First-principles data

formula & case & functional & remark & Arrhenius activation energy of the reaction from the adsorbed state (250 °C) [eV] & log10 of the prefactor of the reaction from the adsorbed state in s⁻¹ (250 °C) & log10 of the rate constant of the reaction from the adsorbed state in s⁻¹ (250 °C) & log10 of the reverse rate constant in s⁻¹ (250 °C) & log10 of the reaction probability per collision (250 °C) \\
\hline
methyl-terminated amorphous SiO$_2$ with residual OH (2.8 Si-CH$_3$ and 1.4 OH per nm²), a model of SiOCH & reaction O-H* + SiH3(NiPr2) → O-SiH3* + HNiPr2 (SiH3(NiPr2) = (diisopropylamino)silane), 10 Pa gas pressure, 1.45 nm² cell & transition-state theory on r2SCAN+rVV10 & this method missed its lab check on sticking probabilities; one patch of a glass that a learned potential made; the slab may have a lower form & 0.37 & 11.8 & 8.2 & 3.8 & -4.1 \\